Compound	Space group	System	Theory	Remark	Result
Sn4InAg15	P4/mmm, tetragonal	neutral tin-on-silver antisite defect (site 1 of 6), 40-atom cell, from the pure elements	PBEsol	doubtful	formation energy 0.35 eV
Ta2WMoSe8	P1	Sb substituting for Se (site 7 of 8), 1 in 16	HSE06	doubtful: it includes the strain energy of another functional's geometry	substitution energy 2.16 eV
AlCrZnS4	Imma, orthorhombic	neutral chromium-on-aluminum antisite defect, 28-atom cell	vdW-DF-cx	-	net spin moment of the cell 15 μB; largest spin moment on one atom 3.018 μB
NiZn13	C2/m	(110) surface, 12.0 Å film	PBEsol	-	work function 4.55 eV
Ga2Au2YBa7	Cm, monoclinic	middle pair	HSE06	doubtful: it includes the strain energy of another functional's geometry	interaction energy of the pair (negative for attraction) 0.152 eV
In3Ir	Cmcm, orthorhombic	neutral vacant indium site (3-fold site), 24-atom cell	optB88-vdW	-	density of states within about 0.4 eV of the Fermi level 0.428 states/eV per atom
Al2Ru	I4/mmm, tetragonal	nickel-for-aluminum substitution, 1 in 18	r2SCAN	-	lattice constant a 3.091 Å; lattice constant c 8.547 Å; mean distance from the doped site to its 14 nearest neighbours 2.777 Å; change in volume per atom -0.791 %
AlIn5NP5	Cm, monoclinic	neutral vacant indium site (site 1 of 5), 24-atom cell, from the pure elements	PBEsol	doubtful: it relaxed to a cell whose proportions differ from the given one's by over 8%	formation energy 4.23 eV